DFT results

With MACE-MPA-0 (machine-learned potential), we obtain for trigonal AlSiSb (P3m1, no. 156) (+1.5% equibiaxial strain in (11-20)) an energy difference ΔE with respect to the unstrained lattice of 3.862 meV atom⁻¹ and an average in-plane stress (tensile positive) of 1.529 GPa.